| Crystal | Space group | Case | Method | Remark | Result |
|---|---|---|---|---|---|
| orthorhombic CaBi₂O₄ | Fdd2 | (010) surface, 11.9 Å thin film | GGA-PBEsol | - | ionization energy 4.1 eV |
| cubic RbVN₂ | Fd3̄m | Va_V[0] defect, relative to the pure elements, supercell of 32 atoms | AM05 | doubtful: it includes the strain energy of another functional's geometry | formation energy 11.4 eV |
| trigonal titanium aluminide | P3m1 | Nb_Ti defect (site 1 of 5), 1/20 substitution | HSE | - | density of states N(E) averaged over approximately E_F ± 0.4 eV 0.623 states/eV per atom |
| Mo2Al2B7C | Fmm2 | far pair | r²SCAN | - | density of states N(E) averaged over approximately E_F ± 0.4 eV 0.251 states/eV per atom; E_int of the pair (< 0 for attraction) -0.128 eV |